Calculated properties

With DFT-LDA, we obtain for rhombohedral Hf2PdN (R-3m, No. 166) a volume of 14.5 Å³/atom.